Computed values

[PBEsol at r2SCAN's lattice] 4H-carborundum (P6_3mc, no. 186), F_i defect, 4H polytype, charge +1, Cs symmetry, atom: the defect's F, with 1 C and 1 Si as neighbours: highest local vibrational mode (LVM) frequency with only this atom allowed to move = 720 1/cm
[r2SCAN meta-GGA] monoclinic HfO2 (P21/c), C on O's site next to S on O's site, charge +2, at a 3-fold site of O, C1 symmetry, atom: the defect's C, with 1 O, 1 S and 2 Hf as neighbours (remark: the structure may be metastable in r2SCAN): highest local vibrational mode (LVM) frequency with only this atom allowed to move = 762 1/cm, single-atom vibrational frequency along the axis of intermediate stiffness with all other atoms frozen = 573 1/cm, Einstein-oscillator wavenumber ν̃_E for one atom vibrating along its axis of smallest force constant in an otherwise rigid lattice = 514 1/cm